wurtzite Al0.75Sc0.25N with La on 4.17% of the cation sites, stress-free, one quasi-random Al34Sc12La2N48 cell / DFT-r2SCAN / ε<sub>11</sub>^S (static, ⊥ c): 9.99 / static dielectric constant parallel to c at constant strain, ε<sub>∥</sub>^S: 13.02